Computed values

- O vacancy near the interface of a HfO$_{2}$ and SiO$_{2}$ bilayer on Si(110), HfO$_{2}$ outermost, 0.6 Å into the amorphous SiO2 from interface 2, the first interface of SiO2 with HfO2, at a site bonded to 2 Hf + 1 Si, Fermi level at the VBM of Si, against O2 molecules: HISS (remark: one site in one model; not checked against measurements) formation energy (q = 0) 6.23 eV
- gas-phase reaction MoOF4 + Si(CH3)(OSiH3)3 → MoO(CH3)F3 + SiF(OSiH3)3, second reactant: a molecular model of a methyl; surface modeled: a low-k organosilicate: transition-state theory with Eckart tunneling on r2SCAN-D4//ωB97X-D3(BJ) (ωB97X-V for some structures) (remark: not checked against measurements; another of the model's groups binds in the highest saddle, which may lie too low) common logarithm of the high-pressure limiting rate coefficient in cm³ molecule⁻¹ s⁻¹ at 100 °C -37.2, common logarithm of the high-pressure limiting rate coefficient in cm³ molecule⁻¹ s⁻¹ at 200 °C -32.7, common logarithm of the high-pressure limiting rate coefficient in cm³ molecule⁻¹ s⁻¹ at 300 °C -29.7, common logarithm of the high-pressure limiting rate coefficient in cm³ molecule⁻¹ s⁻¹ at 400 °C -27.6